Computed values

Crystal	Space group	Method	Remark	Result
CsNi3O6	R-3	r2SCAN	-	ρ_calc 4.63 g cm⁻³; cohesive energy per atom 4.35 eV atom⁻¹
KSbF6	F-43m	PBE0	-	cell volume per atom 20.6 Å^3/atom
RbAuCl3	I4/mmm	r2SCAN+D3	-	ρ_calc 4.57 g cm⁻³; formation energy ΔE_cp relative to the most competing phases 2 meV atom⁻¹
Ra2AcBiO6	Fm-3m	PBEsol	-	ρ_calc 9.02 g cm⁻³
Pr4Ni3O10	I4/mmm	r2SCAN+U	4f moments left out; the magnetic order is undecided	net magnetic moment μ 0.24 μB per atom
AuIn3Bi	P4/nmm	r2SCAN	-	ρ_calc 9.23 g cm⁻³; formation energy ΔE_cp relative to the most competing phases 37 meV atom⁻¹; cohesive energy per atom 2.77 eV atom⁻¹; total density of states (TDOS) at E_F 0.32 per eV per atom
Ni9H	I-4m2	r2SCAN	-	cell volume per atom 9.8 Å^3/atom
CsCrBr2Cl	C222_1	r2SCAN+rVV10	-	cell volume per atom 29.3 Å^3/atom